r²SCAN+D3(BJ) gives ordered W0.25Mo0.75Se2 (P-6m2) (biaxially strained by -3% in the (0001) plane, cell otherwise fixed) (remark: doubtful) a hole mass (harmonic mean over directions) of 1.131 m_e.